Within r2SCAN meta-GGA, In8AlGaAs10 in Cm is found to have a density of 5.375 g/cm³, a mean nearest-neighbor separation of 2.568 Å, a cell length a of 7.371 Å, a lattice constant b of 21.29 Å, a lattice parameter c of 7.371 Å and a lattice angle β of the conventional cell of 109.5 degrees.